Calculated properties

Compound & System & Theory & Remark & Absolute IR intensity A per cell (E-field perpendicular to the surface) [km/mol] \\
\hline
otherwise H-terminated Si(001)-2×1 & band of the bend of SiH bonded to two Si (the higher in wavenumber of 2 such; one mode per cell) at the reacting site after the step Cl* + H* → HCl(g) (with both atoms from the first of two neighbouring top atoms that aren't dimerised (SiH-Cl and SiH-H); each site atom also has an outer H), 2.4 nm² cell & r²SCAN+rVV10 & not checked against measurements; this method's intensities are noisy on Si and Ge, and weak ones by twofold or more; the product may have lower forms & 0.0 \\
a-SiO$_{2}$ surface at a coverage of 4.1 OH/nm² & band of the bend of OH bonded to Si (the 3rd highest in wavenumber of 3 such; 4 modes per cell) at the reacting site before the step O-H* + SiMe3Cl → O-SiMe3* + HCl, 1.5 nm² cell & DFT-PBEsol & not checked against measurements; one small patch, and a learned potential made the glass & 72 \\
α-Al$_{2}$O$_{3}$(0001) (hydroxylated, bridging OH: 15.3 nm⁻²) & band of the bend of CH bonded to two C and Hf (mixed with the C-C stretch of CH bonded to two C and Hf; the 4th highest in wavenumber of 8 such; 3 modes per cell) at the reacting site after the step O-H* + Hf(MeCp)2Me(OMe) → O-Hf(MeCp)2(OMe)* + CH4, 1.4 nm² cell & DFT-PBEsol & not checked against measurements; the product may have lower forms & 4.7 \\
β-Si$_{3}$N$_{4}$(0001) with NH$_{2}$ and NH coverages of 6.0 and 6.0 nm⁻² & band of the rock of CH3 bonded to N (the 3rd highest in wavenumber of 4 such; 4 modes per cell) at the reacting site after the step N-H* + HfCp(NMe2)3 → N-Hf(C5H5)(NMe2)2* + HNMe2, 1.5 nm² cell & DFT-PBEsol & not checked against measurements; the product may have lower forms & 0.5 \\